Computed values

## adsorbed SiH₃ on the silicon-terminated (101̄2) surface of NbSi₂ already bearing 7.8 CH₃ per square nanometer, simulation cell of 1.53 nm² in the surface plane
rev-vdW-DF2 results
remark: the surface itself rearranges; the layer rearranges into a higher form than its reference, and a lower one may exist; may include a further rebuilding of the surface
shortest Si–Nb bond length between adsorbate and surface: 2.61 angstrom
d_min(Si_ads-Si_surf): 2.67 angstrom
shortest H–Nb bond length between adsorbate and surface: 1.94 angstrom
longest intra-adsorbate Si-H bond length: 1.65 angstrom